At the HSE level, monoclinic Ba₂ZnO₃ (C2/c) shows a theoretical band gap of 4.41 eV.
According to MS2, trigonal ZrMoSe₃Te (P3m1) has a theoretical band gap of 0.00 eV.
At the r²SCAN level, Sc2PbHfO6 (R3) shows a theoretical band gap of 3.58 eV.
At the HSE level, RhGa2 (I4/mcm) (remark: doubtful) shows a theoretical band gap of 0.00 eV.
At the HSE level, rhombohedral Ca₂AuB (R3m) (cell parameters taken from Ca₂IrB) shows a theoretical band gap of 0.00 eV.
At the rVV10 level, PoSe2 (P-1) (remark: doubtful: the gap is so narrow that the bands may be crossed or inverted) shows a theoretical band gap of 0.13 eV.
At the r2SCAN0 level, monoclinic In₃GaSe₃S (Cm) shows a theoretical band gap of 2.20 eV.
At the GGA-PBEsol level, trigonal Pd₂AuAgSn (P3m1) shows a theoretical band gap of 0.00 eV.
According to GGA-PBEsol, orthorhombic SrO₂ (Cmcm) (uniaxial ε_[100] = -3%, ε_⊥ = 0) has a theoretical band gap of 2.55 eV.
At the HISS level, tetragonal Sc₄MoAl₃ (I4/mmm) shows a theoretical band gap of 0.00 eV.
According to HSE, NaCl-type ScP has a theoretical band gap of 0.00 eV. In the lab, ScP (Fm-3m) shows a band gap of 1.1 eV (p to d gap).
According to HSE12s, tetragonal TiMo₃C₂N₂ (I4/mmm) has a theoretical band gap of 0.00 eV.
According to LDA, tetragonal CsNa₂SbS₄ (I4̄2m) has a theoretical band gap of 2.16 eV.
At the HSE level, cubic LiTiCu₄ (F4̄3m) shows a theoretical band gap of 0.00 eV.
At the LDA level, trigonal HfZr₂SiC₄ (P3m1) ((112̄0)-plane biaxial strain: -1.5%) shows a theoretical band gap of 0.49 eV.
At the GW (G0W0 from r2SCAN) level, CsScTe2 (R-3m) shows a theoretical band gap of 2.14 eV.